Calculated properties

formula; space group; system; method; remark; result
BrHIRb; Pm, no. 6; -; HSE06+BSE; -; "binding energy of the first direct exciton 1.048 eV; energy of the first bright exciton 3.723 eV; real part of the complex refractive index at 589 nm with excitonic effects 1.929"
NbTi3Si4; Pmm2; -; vdW-DF3-opt2; -; average DOS within approximately ±0.2 eV of the Fermi level 0.508 states/eV per atom
GaAlN2; P4/nmm; +4.5% shear strain between [110] and [001]; DFT (PBEsol); -; "energy difference ΔE with respect to the unstrained lattice 14.15 meV per atom; τ_shear 11.37 GPa"
As2GaIn2Sb; Cm, no. 8; -; DFT (PBEsol); without LO-TO splitting; maximum zone-center phonon frequency (no LO-TO splitting) 244 cm^-1
F2HNa3; Immm, no. 71; uniaxial strain ε = +1.6% along [001]; DFT (PBEsol); without LO-TO splitting; maximum zone-center phonon frequency (no LO-TO splitting) 802 cm^-1
Au4S4Zr; I-42m, no. 121; -; PET-OMAD-S+D3(BJ) (machine-learned potential); -; volume 21 Å³/atom
Ag3Pd; P6_3/mmc, no. 194; -; DFT (r2SCAN); -; resistivity ρ at 300 K 2 micro-ohm cm
Be5Sc; P6/mmm; -; DFT (PBEsol); without LO-TO splitting; maximum zone-center phonon frequency (no LO-TO splitting) 698 cm^-1
AuBr3ClK2; Amm2, no. 38; -; DFT (r2SCAN); -; nearest-neighbor distance averaged over Cl atoms 2.466 Å
Ag2Al2Se3Te; C2, no. 5; -1% equibiaxial strain in (001); DFT (r2SCAN); -; "energy difference ΔE with respect to the unstrained lattice 1.071 meV per atom; half-trace of the in-plane stress tensor (compression negative) -0.658 GPa"
Br4Ca3PbTe2; Pm, no. 6; -; rVV10; -; bulk modulus K 23 GPa
BeCd2MgS4; Pm, no. 6; -; AM05+U+SOC; -; electron effective mass m* 0.21 m0
Cd3Hg2S4Te; Imm2, no. 44; -1.5% equibiaxial strain in (100); Stillinger-Weber (force field); -; "energy difference ΔE with respect to the unstrained lattice 4.100 meV per atom; half-trace of the in-plane stress tensor (compression negative) -1.677 GPa"
AgLiO4S; I-4, no. 82; -; hybrid DFT (HSE06); -; electron effective mass m* 0.63 m0
NaHf2N3; P-3m1; -0.5% biaxial strain in the (0001) plane; BLYP; -; "energy difference ΔE with respect to the unstrained lattice 1.080 meV per atom; half-trace of the in-plane stress tensor (compression negative) -2.289 GPa"
Hg2MgS4Zn; I-42m, no. 121; lattice fixed to that of MgCdHg2S4; hybrid DFT (HSE06); -; "nearest-neighbor distance averaged over all atoms 2.474 Å; mean distance between the zinc site and the 4 closest atoms 2.414 Å"
AgCNb2; R-3m, no. 166; -; PBEsol+DMFT; -; "largest paramagnetic-state d-shell local moment at long times 0.092 Bohr magnetons; largest instantaneous d-shell magnetic moment 1.700 Bohr magnetons; m*/m_band 1.088"
YSc2AlN4; R-3m; at 9 GPa; DFT (r2SCAN); -; lowest ω_opt(Γ) (< 0 if imaginary) 147.6 cm^-1
GeMgSe4Zn; I-4, no. 82; -; r2SCAN+D3(BJ)-ATM; -; "average ε_∞ 5.696; mean long-wavelength refractive index 2.386; optical anisotropy Δn (n_e − n_o) 0.059"
WNbAl10; P312; -; PET-OMat-S (machine-learned potential); -; "isotropic shear modulus μ (Hill approximation) 91.02 GPa; Hill-averaged Young's modulus 214.0 GPa; elastic tensor component C11 212.1 GPa; elastic tensor component C12 46.02 GPa; elastic tensor component C13 60.81 GPa; elastic tensor component C33 233.0 GPa"
Br6HfNa2; C2/m, no. 12; -; DFT (PBEsol); -; heat of formation -1.6 eV atom⁻¹
CuLaSi; P-6m2, no. 187; -; hybrid DFT (HSE06); -; calculated VBM–CBM gap 0.0 eV
MoNbTa; I4/mmm, no. 139; -; hybrid DFT (HSE06); -; heat of formation -0.1 eV atom⁻¹
GaGeInSe3; Fmm2, no. 42; -; DFT (PBEsol); -; volume 22 Å³/atom